Simulation summary

[r²SCAN] ZrNi5Si2 in Immm: calculated bandgap = 0.0 eV